DFT (PBEsol) predicts that PdNiSn6 (P-1) has a formation enthalpy of -0.17 eV/atom.

EAM (force field) predicts that Au2Cu3 (C2/m) has a θD from elastic constants of 188.6 K.

SOGGA11 gives tetragonal calcium titanium trioxide perovskite (+0.75% uniaxial strain along [110]) (remark: doubtful) a CBM effective mass of 0.83 m_0.

DFT (PBEsol) gives CoCu (P-3m1) (at 5 GPa) a density of states within about 0.2 eV of the Fermi energy of 0.741 states/eV per atom, a spin polarisation near the Fermi level of -56.13 %, a largest atomic spin magnetic moment of 1.611 Bohr magnetons, a magnetocrystalline anisotropy K per atom (K > 0 for an easy axis) of 0.026 meV/atom, a magnetocrystalline anisotropy constant K (K > 0 for an easy axis) of 0.394 MJ/m³ and a local orbital moment on the most magnetic species of 0.069 Bohr magnetons.

DFT (PBEsol) predicts that SrCd5 (F-43m) has a mean atomic volume of 24.3 Å^3/atom.

DFT (PBEsol) predicts that TaMnCu6 (P4/mmm) has a mean atomic volume of 12.6 Å^3/atom.

When InGaP2 (phase not stated) is measured, the band gap is 1.83 eV (p-type). PBE0@PBE predicts that CuAu-ordered InGaP2 (P-4m2) has a computed bandgap energy of 2.31 eV.

AM05 predicts that Cu2Cr3SbSe8 (R-3m) (spins up-up-down) has a magnetization M of 0.19 μB per atom.

AM05 predicts that Cs2KVBr6 (Fm-3m) (on the lattice of Cs2KVCl6) has a magnetization M of 0.20 μB per atom.

DFT (r2SCAN) predicts that Sc5SeTe4 (R-3m) has a density of states within about 0.2 eV of the Fermi energy of 0.724 states/eV per atom, a polycrystalline shear modulus in the Voigt-Reuss-Hill approximation of 34.05 GPa, a Young's modulus (Voigt–Reuss–Hill average) of 87.84 GPa, a single-crystal elastic constant C11 of 111.7 GPa, a single-crystal elastic constant C12 of 40.16 GPa and a single-crystal elastic constant C13 of 55.96 GPa.

DFT (PBEsol) gives InTaF6 (R-3) a single-crystal elastic constant C11 of 1.45 GPa, a single-crystal elastic constant C12 of -0.82 GPa, a single-crystal elastic constant C13 of 1.32 GPa, a single-crystal elastic constant C33 of 4.91 GPa and a single-crystal elastic constant C44 of 2.08 GPa.

vdW-DF2 predicts that Lu2Pt (Pnma) has a density of states within about 0.4 eV of the Fermi energy of 0.874 states/eV per atom.

MACE-MPA-0 (machine-learned potential) gives Pb5SnSe6 (C2/m) a formation enthalpy of -0.55 eV/atom.

DFT (r2SCAN) predicts that Mo6SnPb (Pm-3) has a length of lattice vector a of 5.129 angstrom, a density of 11.10 g/cc, a ⟨dNN⟩ of 2.609 angstrom, a smallest first-neighbour distance of tin of 2.858 angstrom and a distance from tin to the furthest atom in its first coordination sphere of 2.858 angstrom.

BEEF-vdW gives Ti6Co5Cu (Immm) (remark: doubtful: it includes the strain energy of another functional's geometry) a formation enthalpy of -0.30 eV/atom.

PET-OMat-S (machine-learned potential) gives Sc3Ag2In (P4/mmm) a mean atomic volume of 21.1 Å^3/atom.